GGA-PBE predicts that WTaSe2Te2 (No. 187) (remark: doubtful: it includes the strain energy of another functional's geometry) has a formation energy from the elements of -0.46 eV per atom.
GGA-PBE gives ordered MoS1.25Se0.75 (No. 156) (remark: doubtful: it includes the strain energy of another functional's geometry) a formation energy from the elements of -0.77 eV per atom.
GGA-PBEsol predicts that NaSr2NbS6 (No. 225) has a formation energy from the elements of -1.07 eV per atom.
MACE-MPA-0 (machine-learned potential) gives TiTa2NbCo8 (R3m) a formation energy from the elements of -0.23 eV per atom.
GGA-PBEsol gives In3Cu5O4 (No. 5) (remark: doubtful: it includes the strain energy of another functional's geometry) a formation energy from the elements of -0.42 eV per atom.
GGA-PBE gives Na2Nb2O3Se3 (No. 146) a formation energy from the elements of -1.42 eV per atom.
MACE-MPA-0 (machine-learned potential) gives IrCo2Ni (No. 156) a formation energy from the elements of 0.06 eV per atom.
WC gives YGaPb (No. 189) (remark: doubtful: it includes the strain energy of another functional's geometry) a formation energy from the elements of -0.44 eV per atom.
GGA-PBE predicts that Sn6Te5Se (No. 38) (remark: doubtful: it includes the strain energy of another functional's geometry) has a formation energy from the elements of -0.29 eV per atom.
PBE+D4 predicts that Cu2NBr (No. 115) has a formation energy from the elements of 0.34 eV per atom.
GGA-PBEsol predicts that W2MoO9 (No. 164) has a formation energy from the elements of -2.11 eV per atom.
MACE-MPA-0 (machine-learned potential) predicts that KLiNb2Se6 (No. 155) has a formation energy from the elements of -0.72 eV per atom.
optB86b-vdW gives TaSiCSn (No. 156) (remark: doubtful: it includes the strain energy of another functional's geometry) a formation energy from the elements of 0.49 eV per atom.
PBEsol+D3(BJ) gives GaB3N2P2 (No. 25) a formation energy from the elements of -0.06 eV per atom.
PET-OMat-S (machine-learned potential) gives AgNiAsCl (No. 160) a formation energy from the elements of -0.22 eV per atom.
LDA predicts that YScAlN3 (No. 156) (remark: doubtful: it includes the strain energy of another functional's geometry) has a formation energy from the elements of -1.86 eV per atom.
GGA-PBEsol predicts that BiTlTe2 (I4/mcm) has a formation energy from the elements of -0.14 eV per atom.
In experiments on YP (Fm-3m), the formation enthalpy is -73.7 kcal/mol, or -1.6 eV/atom (NaCl type). GGA-PBEsol gives YP (No. 225) a formation energy from the elements of -1.70 eV per atom.
GGA-PBE predicts that ordered Ga0.5Al0.5As (No. 5) has a formation energy from the elements of -0.42 eV per atom.
SCAN gives ordered In0.75Al0.25 (No. 187) (remark: doubtful: it includes the strain energy of another functional's geometry) a formation energy from the elements of 0.11 eV per atom.
rev-vdW-DF2 gives MnGeO2 (No. 99) a formation energy from the elements of -1.17 eV per atom.
SCAN gives LuNbO4 (No. 65) a formation energy from the elements of -3.36 eV per atom.
LDA predicts that TiWGe2Si2 (C2) (remark: doubtful: it includes the strain energy of another functional's geometry) has a formation energy from the elements of -0.35 eV per atom.
GGA-PBE gives Lu3Si2F (No. 115) (remark: doubtful: it includes the strain energy of another functional's geometry) a formation energy from the elements of -0.98 eV per atom.
PBE+D2 gives Mn2SeTe (R3m) (remark: not the ground state; doubtful: it includes the strain energy of another functional's geometry) a formation energy from the elements of -0.06 eV per atom.
GGA-PBE gives NaLiS (No. 194) a formation energy from the elements of -1.17 eV per atom.
GGA-PBEsol predicts that LuTaO4 (No. 119) has a formation energy from the elements of -3.25 eV per atom.
LDA gives TaNbSe5 (No. 107) (remark: doubtful: it includes the strain energy of another functional's geometry) a formation energy from the elements of -0.17 eV per atom.
RPBE predicts that CaSc2SnO6 (No. 148) (remark: doubtful: it includes the strain energy of another functional's geometry) has a formation energy from the elements of -2.63 eV per atom.
MACE-MPA-0 (machine-learned potential) gives ordered In0.2Ga0.8 (No. 125) (remark: doubtful: it relaxed to a cell whose proportions differ from the given one's by over 8%) a formation energy from the elements of 0.03 eV per atom.
r²SCAN gives Hf5C5O2 (C2/m) (remark: doubtful: it includes the strain energy of another functional's geometry) a formation energy from the elements of -1.52 eV per atom.
r²SCAN gives IrPt7Si8 (No. 6) a formation energy from the elements of -0.72 eV per atom.